Calculated properties

At the HSE level, TaNbPt14 [P-1] shows a calculated band-gap energy of 0.00 eV.
According to RPA@r2SCAN, Sc2Se2Te [#160] has a ΔE_f of -1.67 eV/atom.
At the r²SCAN level, FeIr2Al4 [I4/mmm] shows a D(E) averaged from about 0.2 eV below to about 0.2 eV above E_F of 0.248 states/eV per atom, a G_Hill of 112.1 GPa, a modulus of elasticity (Hill average) of 281.4 GPa, a C11 of 315.7 GPa, a C12 of 123.6 GPa and a C13 of 125.7 GPa.
According to HSE06+D3(BJ), C8H7ClO2Ru [#2] has a calculated band-gap energy of 3.99 eV.
At the PET-OMAD-S (machine-learned potential) level, CdZnSe2 [P4/mmm] shows a G_Hill of 32.74 GPa, a modulus of elasticity (Hill average) of 84.87 GPa, a C11 of 111.3 GPa, a C12 of 56.02 GPa, a C13 of 40.40 GPa and a C33 of 128.0 GPa.
According to r²SCAN, Mo4Co3Ir [#25] has a calculated band-gap energy of 0.00 eV.
At the optB86b-vdW level, C18H16N4O2 [#2] (at 6 GPa) (remark: doubtful) shows a harmonic average of the effective mass of holes over crystal directions of 2.882 m₀.
According to GGA-PBEsol, WLi6 [Fm-3m] (remark: doubtful: a missing or small moment may come from starting with too little spin, or none) has a B_0 of 25 GPa.
At the PET-OMat-S (machine-learned potential) level, SrSnCuSe3 [#11] shows a G_Hill of 19.77 GPa, a modulus of elasticity (Hill average) of 49.01 GPa, a Hill-averaged Poisson ratio of 0.240, a longitudinal sound speed in the polycrystalline material of 3.281 km/s, a shear sound speed (polycrystalline) of 1.920 km/s and a Debye temperature Θ_D from the average sound velocity of 213.5 K.
At the GGA-PBEsol level, CdGa4P4S [#160] (+1.5% biaxial strain in the (10-10) plane) shows a total energy per atom referenced to zero strain of 4.395 meV per atom and an average in-plane stress (tensile positive) of 2.365 GPa.
At the r2SCAN+D3(BJ) level, NaHSe (sodium hydrogen selenide) [#129] shows a median photon energy of the optical transitions of 7.092 eV.
According to r²SCAN, beta-HgS [F-43m] (+0.75% biaxial strain in the (001) plane) has a total energy per atom referenced to zero strain of 0.292 meV per atom and an average in-plane stress (tensile positive) of 0.268 GPa.